DFT results

crystal, symmetry, case, theory, result
MgCdZn2Te2Se2, C2, -, r2SCAN, average volume per atom 28.1 A^3/atom
WTi2Al, P42/mmc, on the lattice of WMo2Al, HSE06, computed bandgap energy 0.00 eV
In4NP2Bi, P3m1, -, SCAN, computed bandgap energy 0.00 eV
Zr2Ni2Sn, Cmmm, "+1.5% biaxial strain in the (010) plane, other dimensions held", HSE06, softest optical mode frequency at q = 0 (negative if unstable) 85.09 1/cm
Sc2In2AlN5, R3m, -, PBEsol, computed minimum direct band gap 2.216 eV
Au2WS4, I-42m, -, r2SCAN, computed minimum direct band gap 1.339 eV
Ag2CuPS4, I-4, -, LDA, m_h* (harmonic average over directions) 0.777 m₀
NaRhF6, R-3, -, WC, average volume per atom 14.5 A^3/atom